Simulation summary

Formula, Space group, Case, Functional, Result
Ti2Co2SnSe, "P-4m2, No. 115", temperature: 300, "Boltzmann equation in PET-MAD, on a structure that the potential relaxed and DFT didn't", "proportion of lattice thermal conductivity due to interband phonon tunnelling at 300 K (Boltzmann transport, machine-learned interatomic potential) 1.02 %; τ_4ph⁻¹/τ_tot⁻¹ for heat-carrying phonons at T = 300 K (machine-learned potential, Boltzmann equation) 4.4 %; MLIP-BTE mean free path Λ_50 at 50% thermal conductivity accumulation at 300 K 39.5 nm; a-axis lattice thermal conductivity at 300 K (BTE, machine-learned potential) 13.81 W/m·K; MLIP-based phonon thermal conductivity in the b direction at 300 K from Boltzmann transport theory 13.81 W/m·K; lattice contribution to the c-axis thermal conductivity at 300 K from Boltzmann transport theory with a machine learning potential (MLP) 11.80 W/m·K"
InTaO3, "R-3, No. 148", -, TASK, theoretical E_g^dir − E_g (TASK) 0.49 eV
GdMgRuB6, "P2/m, No. 10", -, Boltzmann equation in r2SCAN, coherence fraction κ_C/(κ_P + κ_C) at 300 K from r2SCAN BTE calculations 1.80 %; mean fractional phonon linewidth at T = 300 K from r²SCAN Boltzmann transport calculations 0.61 %
Zr2B2N, "R-3m, No. 166", (01-18) surface, r2SCAN, electron work function 3.69 eV
YWB4, "P6/mmm, No. 191", -, r2SCAN, G-modulus 209 GPa; elastic modulus (E) 487 GPa
gamma-Bi2MoO6, -, -, r2SCAN+U, magnetic moment 0.00 Bohr magnetons per atom
SrCaAuBi, "P4/nmm, No. 129", (112) surface, r2SCAN, surface formation energy 0.56 J m-2
TlSbO3, "P6322, No. 182", -, Boltzmann equation in r2SCAN+rVV10, coherence fraction κ_C/(κ_P + κ_C) at 300 K from r2SCAN BTE calculations 6.00 %; r2SCAN+rVV10 anisotropy ratio (max/min) of the lattice thermal conductivity at 300 K 7.3; minimum over directions of the lattice thermal conductivity κ_l at 300 K from r2SCAN Boltzmann transport 0.63 W/m·K; average frequency-normalised phonon broadening at 300 K from r2SCAN including dispersion interactions 1.5 %; orientation-averaged phonon thermal conductivity at 300 K from r²SCAN Boltzmann transport calculations 3.27 W/m·K